[r2SCAN] intermetallic La5NiZn4 (space group P4/mmm): R(450 nm) = 58 %, R(550 nm) = 61 %, R(633 nm) = 58 %, R(650 nm) = 58 %
[r2SCAN] calcium tin nitride (Ca2SnN2) (space group Cmce): R(450 nm) = 28 %, R(550 nm) = 23 %, R(633 nm) = 20 %, R(650 nm) = 20 %
[r2SCAN] intermetallic Ca4Ir2Zn3 (space group C2/m): R(450 nm) = 43 %, R(550 nm) = 50 %, R(633 nm) = 51 %, R(650 nm) = 52 %
[r2SCAN] intermetallic VCuGaAl (space group Pmmm): R(450 nm) = 44 %, R(550 nm) = 47 %, R(633 nm) = 46 %, R(650 nm) = 46 %
[r2SCAN] intermetallic ScZnGaAl (space group Pmmm): R(450 nm) = 66 %, R(550 nm) = 61 %, R(633 nm) = 58 %, R(650 nm) = 57 %
[r2SCAN] intermetallic Sc4Mg3Rh (space group P4/mmm): R(450 nm) = 47 %, R(550 nm) = 50 %, R(633 nm) = 53 %, R(650 nm) = 54 %
[r2SCAN] SrCaGe2 (space group Pmc21): R(450 nm) = 41 %, R(550 nm) = 47 %, R(633 nm) = 41 %, R(650 nm) = 40 %
[r2SCAN] zirconium gold gallium carbide (Zr4AuGaC2) (space group P-6m2): R(450 nm) = 45 %, R(550 nm) = 41 %, R(633 nm) = 46 %, R(650 nm) = 47 %
[r2SCAN] intermetallic V2WFe (space group Pmma): R(450 nm) = 56 %, R(550 nm) = 57 %, R(633 nm) = 61 %, R(650 nm) = 61 %
[r2SCAN] intermetallic HfZrMnFe (space group F-43m): R(450 nm) = 45 %, R(550 nm) = 42 %, R(633 nm) = 41 %, R(650 nm) = 43 %
[r2SCAN+rVV10] LaSb3 (space group Pm-3m): R(450 nm) = 61 %, R(550 nm) = 67 %, R(633 nm) = 66 %, R(650 nm) = 66 %
[r2SCAN+rVV10] calcium aluminum carbide (CaAlC) (space group R-3m): R(450 nm) = 23 %, R(550 nm) = 21 %, R(633 nm) = 22 %, R(650 nm) = 22 %